{"compound": "the reaction IrF6* → IrF5* + F* on Ir(111) precovered with 15.5 Zn per nm²", "system": "1.03 nm² cell", "method": "rev-vdW-DF2", "Ir–F distance in the transition state, breaking bond [Å]": 2.90, "rigid-slab imaginary frequency at the first-order saddle point, given as a positive number [1/cm]": 114, "Q_ads^TS (Bader, net) [e]": -2.12, "ΔE_ZPE‡ for the forward reaction [eV]": -0.02}